Calculated properties

crystal & space group & theory & frequency of the strongest IR mode [1/cm] & intensity of the strongest IR band [km/mol] & total infrared intensity [km/mol] & frequency of the highest polar LO mode [1/cm] \\
\hline
CdAlSbTe & R3m & r2SCAN+rVV10 and r2SCAN & 305 & 373 & 790 & 321 \\
Ba2ZnMoN4 & Pmmn & r²SCAN & 622 & 2724 & 8655 & 924 \\
NaCaAsO4 & Pnma & r²SCAN & 764 & 539 & 3097 & 899 \\
SnGeVO6 & P4_2nm & r2SCAN+U and HSE06 & 417 & 3580 & 11295 & 811 \\